Q: What does DFT (LDA) give for a (001)-cut slab of RbSe2Ti (film thickness ~8 Å, plane indexed on the ordered lattice)?
A: The magnetic moment is 0.25 μB per atom.

Q: What does SCAN+rVV10 give for NbS6Te2W3 [P3m1]?
A: The average DOS within approximately ±0.4 eV of the Fermi level is 0.266 states/eV per atom.

Q: What does MACE-MPA-0 (machine-learned potential) give for Ag3InZn3 [P63/m] (remark: without LO-TO splitting)?
A: The highest phonon wavenumber at q = 0 (without LO–TO splitting) is 153 cm⁻¹.

Q: What does DFT (PBEsol) give for the (100) surface of VCr2Mn [I4/mmm] (4.0 Å film)?
A: The surface formation energy is 3.28 J m⁻².

Task: estimate the hybrid DFT (HSE06) result for AuBr2K3 [Immm].
Answer: a 4.740 angstrom, b 6.732 angstrom, lattice parameter c 14.33 angstrom, density 3.443 g/cm^3, mean NN distance 3.332 angstrom and mean separation ⟨d⟩ between potassium and its 6 closest neighbors 3.365 angstrom

Task: estimate the r²SCAN+SOC result for Ga substituting for In in Hf6In2Ru [P-62m] (1 in every 6 substituted).
Answer: average DOS within approximately ±0.4 eV of the Fermi level 0.946 states/eV per atom

Q: What does DFT (PBEsol) give for a neutral Ni vacancy (site 2 of 4) in La2Ni9Si [Cmmm] (36-atom cell, from the pure elements)?
A: The formation enthalpy is 1.79 eV.

Task: estimate the DFT (LDA) result for Pd6NiIn5 [Immm].
Answer: average DOS within approximately ±0.4 eV of the Fermi level 0.544 states/eV per atom